the reaction SiBr* + H* → HBr* + Si* on Si-terminated Mo5Si3(110); rev-vdW-DF2; Si-Br separation at the saddle point for the dissociating bond: 3.06 Å; Br-H separation at the saddle point for the nascent bond: 1.58 Å; absolute value of the transition-state imaginary frequency, frozen slab: 73 cm^-1; net atomic Bader charges summed over the adsorbate in the transition state: -0.10 e; ΔE_ZPE‡ for the forward reaction: -0.09 eV